DFT results

formula	symmetry	case	method	result
tetragonal InCuSc2	P4/mmm	lattice parameters set to Sc2AuIn values	LDA	density of states within about 0.2 eV of the Fermi level 0.933 states/eV per atom; mean Fermi velocity 2.800 10⁵ m/s
trigonal AlGa4ScP6	P3m1	-	HSE06	calculated smallest direct gap 2.518 eV